Compound & Theory & Remark & Result & lab value \\
\hline
Pm-3m PrMg(110) on C2/m Zn2V2O7(021) & r2SCAN+rVV10 with HSE06 band edges & this method failed a lab check: a barrier's change between two metals on one substrate; 4f levels left out & E$_{c}$ − E$_{F}$ at the interface 0.311 eV; E$_{F}$ − E$_{v}$ at the interface 3.14 eV & - \\
Au (111) [Fm-3m]/MoS$_{2}$ (0001) [R3m] & r2SCAN+rVV10 with HSE06 band edges & this method failed a lab check: a barrier's change between two metals on one substrate & E$_{c}$ − E$_{F}$ at the interface 0.577 eV; E$_{F}$ − E$_{v}$ at the interface 0.833 eV & Au on MoS2: Schottky barrier for electrons = 0.2 eV (monolayer) \\
Ir (111)–Na$_{2}$O (111) interface & r2SCAN+rVV10 with HSE06 band edges & - & E$_{c}$ − E$_{F}$ at the interface 2.59 eV & - \\
Al(111) on YF3(111) (β-YF3 structure) & r2SCAN+rVV10 with HSE06 band edges & - & E$_{c}$ − E$_{F}$ at the interface 3.10 eV & - \\